First-principles data

Within r²SCAN+rVV10, the reaction Al-N + NH3 → Al-NH2 + H-N of one molecule with one Al-N bond in vitreous Al₃O₃N (at one 1.92 Å bond picked as typical, with the attacked Al bonded to 2 O and 2 N, and the leaving N to 4 Al at angles of 100°, 101° and 113° to the bond, before the molecule comes) (remark: a learned potential made the glass) is found to have a Bader charge on the attacked Al atom of 2.44 e and a Bader charge of the leaving nitrogen of -2.40 e.